Compound; Case; Theory; Remark; Result
gaseous C3F6; name: hexafluoropropene; binary-encounter-Bethe (BEB) theory on G0W0 levels//ωB97X-D3(BJ); not checked against measurements; "total electron-impact ionization cross section at 12 eV 0.0588 Å²; total electron-impact ionization cross section at 15 eV 0.274 Å²; total electron-impact ionization cross section at 20 eV 1.35 Å²; total electron-impact ionization cross section at 30 eV 4.66 Å²; total electron-impact ionization cross section at 50 eV 8.64 Å²; total electron-impact ionization cross section at 70 eV 10.4 Å²"
gaseous AsOI; name: iodooxoarsenic; binary-encounter-Bethe (BEB) theory on G0W0 levels//ωB97X-D3(BJ); not checked against measurements; "total electron-impact ionization cross section at 12 eV 0.857 Å²; total electron-impact ionization cross section at 15 eV 2.52 Å²; total electron-impact ionization cross section at 20 eV 5.00 Å²; total electron-impact ionization cross section at 30 eV 8.11 Å²; total electron-impact ionization cross section at 50 eV 10.2 Å²; total electron-impact ionization cross section at 70 eV 10.4 Å²"
gaseous ZrCl3(dmae); name: trichloro(2-dimethylaminoethoxo)zirconium; binary-encounter-Bethe (BEB) theory on G0W0 levels//ωB97X-D3(BJ); not checked against measurements; "total electron-impact ionization cross section at 12 eV 0.574 Å²; total electron-impact ionization cross section at 15 eV 4.03 Å²; total electron-impact ionization cross section at 20 eV 10.6 Å²; total electron-impact ionization cross section at 30 eV 20.1 Å²; total electron-impact ionization cross section at 50 eV 27.8 Å²; total electron-impact ionization cross section at 70 eV 29.5 Å²"
gaseous TaCl4(OSiH3); name: tetrachloro(siloxo)tantalum; binary-encounter-Bethe (BEB) theory on G0W0 levels//ωB97X-D3(BJ); not checked against measurements; "total electron-impact ionization cross section at 12 eV 0.280 Å²; total electron-impact ionization cross section at 15 eV 3.04 Å²; total electron-impact ionization cross section at 20 eV 8.94 Å²; total electron-impact ionization cross section at 30 eV 16.7 Å²; total electron-impact ionization cross section at 50 eV 22.5 Å²; total electron-impact ionization cross section at 70 eV 23.5 Å²"
gaseous HfF4(SMe2); name: (dimethyl sulfide)tetrafluorohafnium; binary-encounter-Bethe (BEB) theory on G0W0 levels//ωB97X-D3(BJ); not checked against measurements; "total electron-impact ionization cross section at 12 eV 0.181 Å²; total electron-impact ionization cross section at 15 eV 0.890 Å²; total electron-impact ionization cross section at 20 eV 4.31 Å²; total electron-impact ionization cross section at 30 eV 9.95 Å²; total electron-impact ionization cross section at 50 eV 15.3 Å²; total electron-impact ionization cross section at 70 eV 17.1 Å²"
gaseous GaCl3(PH3); name: trichloro(phosphine)gallium; binary-encounter-Bethe (BEB) theory on G0W0 levels//ωB97X-D3(BJ); not checked against measurements; "total electron-impact ionization cross section at 12 eV 0.361 Å²; total electron-impact ionization cross section at 15 eV 2.77 Å²; total electron-impact ionization cross section at 20 eV 7.10 Å²; total electron-impact ionization cross section at 30 eV 12.7 Å²; total electron-impact ionization cross section at 50 eV 16.9 Å²; total electron-impact ionization cross section at 70 eV 17.6 Å²"
gaseous BH3(OMe2); name: (dimethyl ether)trihydridoboron; binary-encounter-Bethe (BEB) theory on G0W0 levels//ωB97X-D3(BJ); not checked against measurements; "total electron-impact ionization cross section at 12 eV 0.267 Å²; total electron-impact ionization cross section at 15 eV 1.25 Å²; total electron-impact ionization cross section at 20 eV 3.60 Å²; total electron-impact ionization cross section at 30 eV 7.28 Å²; total electron-impact ionization cross section at 50 eV 10.3 Å²; total electron-impact ionization cross section at 70 eV 11.0 Å²"
gaseous MoO3; name: molybdenum trioxide; binary-encounter-Bethe (BEB) theory on G0W0 levels//ωB97X-D3(BJ); not checked against measurements; "total electron-impact ionization cross section at 12 eV 0.0636 Å²; total electron-impact ionization cross section at 15 eV 0.864 Å²; total electron-impact ionization cross section at 20 eV 2.85 Å²; total electron-impact ionization cross section at 30 eV 5.58 Å²; total electron-impact ionization cross section at 50 eV 8.15 Å²; total electron-impact ionization cross section at 70 eV 9.06 Å²"
gaseous GaCl2(hfac); name: dichloro(hexafluoroacetylacetonato)gallium; binary-encounter-Bethe (BEB) theory on G0W0 levels//ωB97X-D3(BJ); not checked against measurements; "total electron-impact ionization cross section at 12 eV 0.0994 Å²; total electron-impact ionization cross section at 15 eV 1.72 Å²; total electron-impact ionization cross section at 20 eV 5.78 Å²; total electron-impact ionization cross section at 30 eV 13.6 Å²; total electron-impact ionization cross section at 50 eV 21.7 Å²; total electron-impact ionization cross section at 70 eV 24.7 Å²"
gaseous Hf(OMe)3(OSiMe3); name: trimethoxo(trimethylsiloxo)hafnium; binary-encounter-Bethe (BEB) theory on G0W0 levels//ωB97X-D3(BJ); not checked against measurements; "total electron-impact ionization cross section at 12 eV 1.12 Å²; total electron-impact ionization cross section at 15 eV 4.25 Å²; total electron-impact ionization cross section at 20 eV 11.8 Å²; total electron-impact ionization cross section at 30 eV 22.6 Å²; total electron-impact ionization cross section at 50 eV 31.6 Å²; total electron-impact ionization cross section at 70 eV 33.8 Å²"
gaseous V(O)Me3; name: trimethyloxovanadium; binary-encounter-Bethe (BEB) theory on Hartree-Fock orbitals with an ωB97M-V threshold; not checked against measurements; "total electron-impact ionization cross section at 12 eV 0.337 Å²; total electron-impact ionization cross section at 15 eV 1.31 Å²"
gaseous MoF5(SH); name: pentafluoro(sulfanyl)molybdenum; binary-encounter-Bethe (BEB) theory on G0W0 levels//ωB97X-D3(BJ); not checked against measurements; "total electron-impact ionization cross section at 12 eV 0.0698 Å²; total electron-impact ionization cross section at 15 eV 0.605 Å²; total electron-impact ionization cross section at 20 eV 2.81 Å²; total electron-impact ionization cross section at 30 eV 7.04 Å²; total electron-impact ionization cross section at 50 eV 11.3 Å²; total electron-impact ionization cross section at 70 eV 12.9 Å²"
gaseous Co(O)H; name: hydridooxocobalt; binary-encounter-Bethe (BEB) theory on G0W0 levels//ωB97X-D3(BJ); not checked against measurements; "total electron-impact ionization cross section at 12 eV 0.114 Å²; total electron-impact ionization cross section at 15 eV 0.783 Å²; total electron-impact ionization cross section at 20 eV 1.96 Å²; total electron-impact ionization cross section at 30 eV 3.51 Å²; total electron-impact ionization cross section at 50 eV 4.92 Å²; total electron-impact ionization cross section at 70 eV 5.39 Å²"
gaseous In(SiCl3)Cl2; name: dichloro(trichlorosilyl)indium; binary-encounter-Bethe (BEB) theory on G0W0 levels//ωB97X-D3(BJ); not checked against measurements; "total electron-impact ionization cross section at 12 eV 0.264 Å²; total electron-impact ionization cross section at 15 eV 3.05 Å²; total electron-impact ionization cross section at 20 eV 8.73 Å²; total electron-impact ionization cross section at 30 eV 16.1 Å²; total electron-impact ionization cross section at 50 eV 22.1 Å²; total electron-impact ionization cross section at 70 eV 23.1 Å²"
gaseous YCl2(SH); name: dichloro(sulfanyl)yttrium; binary-encounter-Bethe (BEB) theory on G0W0 levels//ωB97X-D3(BJ); not checked against measurements; "total electron-impact ionization cross section at 12 eV 0.567 Å²; total electron-impact ionization cross section at 15 eV 3.22 Å²; total electron-impact ionization cross section at 20 eV 7.19 Å²; total electron-impact ionization cross section at 30 eV 11.9 Å²; total electron-impact ionization cross section at 50 eV 15.2 Å²; total electron-impact ionization cross section at 70 eV 15.6 Å²"